DFT results

Compound & Symmetry & Functional & Remark & Result \\
\hline
monoclinic Rh$_2$TiTe$_4$ & No. 12 & r2SCAN meta-GGA & - & maximum on-site magnetic moment 1.11 μB; magnetization 0.00 T; abs(P(E$_F$)) 0.0 %; energy by which FM order is favored over the best competing order -10 meV per magnetic atom \\
orthorhombic Cs$_2$Na$_3$GdO$_4$ & No. 72 & r2SCAN meta-GGA & the magnetic order is undecided & maximum on-site magnetic moment 6.80 μB; magnetization 0.40 T; energy by which FM order is favored over the best competing order 0.0 meV per magnetic atom \\
hexagonal TiCu$_2$ & No. 191 & r2SCAN meta-GGA & - & maximum on-site magnetic moment 1.23 μB; magnetization 0.48 T; abs(P(E$_F$)) 53 %; energy by which FM order is favored over the best competing order 56 meV per magnetic atom \\
monoclinic UAl$_3$Si & No. 10 & r2SCAN meta-GGA & - & maximum on-site magnetic moment 2.12 μB; magnetization 0.00 T; abs(P(E$_F$)) 0.0 %; energy by which FM order is favored over the best competing order -96 meV per magnetic atom \\